DFT results

Os4SiGe3 (#146) by HSEsol → median of the optical transition energies 3.843 eV
Al3Ga5C6 (#6) by r2SCAN0 → median of the optical transition energies 7.233 eV
CsH2I (#59) by OFR2 → median of the optical transition energies 7.470 eV
3R-silver aluminium oxide by PBEsol → median of the optical transition energies 4.833 eV